Simulation summary

When a dangling bond of C3≡Si• type near the SiO2/4H-SiC(1-100) interface (0.2 Å into the 4H-SiC from interface 1, total charge 0, reaction: Si• + H2 → Si-H + H) is calculated with RPBE (remark: one path at one site in one model; the same calculation in HSE06 missed its lab check), the energy of the initial state relative to the neutral dangling bond alone and H2 in the gas is 0.14 eV and the reaction energy from separated reactants to separated products is 0.91 eV.